Simulation summary

| Compound | Symmetry | Theory | Result |
|---|---|---|---|
| K1 Li1 Te3 Zr1 | P2_1/m | r²SCAN+rVV10 | Te 5p-band center vs. VBM (occupied states) -2.05 eV |
| Ba1 Ca1 Cl6 Tl2 | P2_1/c | r²SCAN+rVV10 | Cl 3p-band center vs. VBM (occupied states) -1.60 eV |
| Cl18 Cs2 Nb6 Sn1 | R-3 | r²SCAN+rVV10 | Nb 4d-band center vs. VBM (occupied states) -3.10 eV; chlorine 3p occupation number per atom 5.4; Cl 3p-band center vs. VBM (occupied states) -4.31 eV |
| Ge1 Pt1 S4 | P2/m | r²SCAN+rVV10 | S 3p-band center vs. VBM (occupied states) -3.00 eV |